First-principles data

PET-MAD-S 1.6 (machine-learned potential) run on In3AsS2 in Immm, (100) surface, 7.9 Å film finished: surface energy γ = 0.4 J/m²
DFT (r2SCAN) run on NiCu in C2/m finished: magnetization M = 0.2 μB/atom